ordered AlSb₀.₅As₀.₅ (P4̄m2), Ti_Al defect, ordered phase of the alloy by DD-RSH-CAM → distance from the Ti atom to its nearest neighbour, As (charge +1) 2.49 Å, displacement of the Ti atom from the lattice site (charge +1) 0.14 Å, distance from the Ti atom to its nearest neighbour, As (charge 0) 2.55 Å, displacement of the Ti atom from the lattice site (charge 0) 0.21 Å, distance from the Ti atom to its nearest neighbour, As (charge -1) 2.61 Å, displacement of the Ti atom from the lattice site (charge -1) 0.14 Å